DFT results

formula	space group	case	theory	density of states N(E) averaged over approximately E_F ± 0.4 eV [states/eV per atom]
Zr6IrSb2	P31m	-	SCAN+rVV10	0.775
Hf2Ta5MoC6	P1	neutral hafnium monovacancy (site 1 of 2), 28-atom simulation cell	r2SCAN	0.324